We ran ωB97M-V without VV10//ωB97X-D3(BJ) on gaseous AlCl3(CO) (name: carbonyltrichloroaluminium) and found that its magnitude of the dipole moment is 3.03 D. We ran ωB97M-V without VV10//ωB97X-D3(BJ) on gaseous AlH(NEtMe2) (name: (ethyldimethylamine)hydridoaluminium) and found that its magnitude of the dipole moment is 4.90 D. When an isolated system of one neutral chlorine atom and one neutral argon atom (lowest state identified, negative values mean the argon end is negative) is calculated with scalar-relativistic r²SCAN, the dipole moment at a separation of 0.15 Å is -0.20 D, the dipole moment at a separation of 0.2 Å is 0.14 D, the dipole moment at a separation of 0.25 Å is 2.51 D, the dipole moment at a separation of 0.3 Å is 0.48 D, the dipole moment at a separation of 0.35 Å is -1.25 D and the dipole moment at a separation of 0.4 Å is -1.33 D. We ran PBE0-D3(BJ) on gaseous BiHMe2 and found that its molecular dipole is 0.67 D, its orbital energy of the HOMO is -6.83 eV, its computed E_LUMO − E_HOMO is 6.44 eV, its vibrational zero-point energy is 205.1 kJ/mol, its standard molar entropy S°_m(298 K) is 336 J/(mol K) and its strongest infrared absorption peak, harmonic wavenumber is 1795 cm^-1. When gaseous Ti(N(CH3)2)2Cl2 is calculated with ωB97X-D3(BJ), the permanent electric dipole moment (μ) is 4.69 D. When gaseous W(NEtMe)6 is calculated with PBE0-D3(BJ), the molecular dipole is 0.16 D, the orbital energy of the HOMO is -5.52 eV, the computed E_LUMO − E_HOMO is 4.37 eV, the vibrational zero-point energy is 1756.0 kJ/mol, the standard molar entropy S°_m(298 K) is 853 J/(mol K) and the strongest infrared absorption peak, harmonic wavenumber is 2978 cm^-1. When gaseous SiH2Cl2 is calculated with PBE0-D3(BJ), the molecular dipole is 1.18 D, the orbital energy of the HOMO is -9.12 eV, the computed E_LUMO − E_HOMO is 8.76 eV, the vibrational zero-point energy is 53.5 kJ/mol, the standard molar entropy S°_m(298 K) is 287 J/(mol K) and the strongest infrared absorption peak, harmonic wavenumber is 864 cm^-1. When gaseous ScPhCl2 is calculated with PBE0-D3(BJ), the molecular dipole is 3.91 D, the orbital energy of the HOMO is -7.83 eV, the computed E_LUMO − E_HOMO is 5.50 eV, the vibrational zero-point energy is 241.0 kJ/mol, the standard molar entropy S°_m(298 K) is 432 J/(mol K) and the strongest infrared absorption peak, harmonic wavenumber is 474 cm^-1. When an isolated system of one neutral gallium atom and one neutral arsenic atom (lowest state identified, negative values mean the arsenic end is negative) is calculated with scalar-relativistic r²SCAN, the dipole moment at a separation of 0.25 Å is 2.85 D, the dipole moment at a separation of 0.3 Å is 0.16 D, the dipole moment at a separation of 0.35 Å is 0.21 D, the dipole moment at a separation of 0.4 Å is 0.28 D, the dipole moment at a separation of 0.45 Å is 1.53 D and the dipole moment at a separation of 0.5 Å is 0.97 D. When an isolated pair of neutral Sr and Sn atoms (lowest electronic state found, positive if the Sn end is positive) is calculated with scalar-relativistic r²SCAN, the dipole moment at a separation of 0.7 Å is -3.58 D, the dipole moment at a separation of 0.8 Å is -5.64 D, the dipole moment at a separation of 0.9 Å is -6.12 D, the dipole moment at a separation of 1 Å is -6.74 D, the dipole moment at a separation of 1.1 Å is -7.27 D and the dipole moment at a separation of 1.2 Å is -7.59 D. When an isolated system of one neutral silicon atom and one neutral arsenic atom (lowest state identified, negative values mean the arsenic end is negative) is calculated with scalar-relativistic r²SCAN, the dipole moment at a separation of 1.1 Å is 0.00 D, the dipole moment at a separation of 1.2 Å is -0.20 D, the dipole moment at a separation of 1.3 Å is -0.39 D, the dipole moment at a separation of 1.4 Å is -0.55 D, the dipole moment at a separation of 1.5 Å is -0.69 D and the dipole moment at a separation of 1.6 Å is -0.79 D. We ran PBE0-D3(BJ) on gaseous InCl3 and found that its molecular dipole is 0.00 D, its orbital energy of the HOMO is -9.47 eV, its computed E_LUMO − E_HOMO is 6.54 eV, its vibrational zero-point energy is 8.5 kJ/mol, its standard molar entropy S°_m(298 K) is 336 J/(mol K) and its strongest infrared absorption peak, harmonic wavenumber is 396 cm^-1.